First-principles data

optB88-vdW//r²SCAN+rVV10 gives the reaction O-H* + Ru(EtCp)2 → O-Ru(EtCp)* + EtCpH (Ru(EtCp)2 = bis(ethylcyclopentadienyl)ruthenium) at a full inhibitor layer of 2,2,6,6-tetramethyl-3,5-heptanedione (enol) (bound by Hthd + OH* → C11H19O2* + H2O; 1.4 per nm²), less one molecule per cell, on amorphous SiO2 with 4.1 OH per nm² (1.45 nm² cell) (remark: not checked against measurements; one patch of a glass that a learned potential made; the slab has a lower form) a transition-state energy relative to the separated reactants of 0.18 eV, an activation energy Ea referenced to the adsorbed state of 1.55 eV, a reaction energy from the separated reactants to the adsorbed products of -0.76 eV and a reaction energy to the fully separated products, referenced to the separated reactants of 1.40 eV.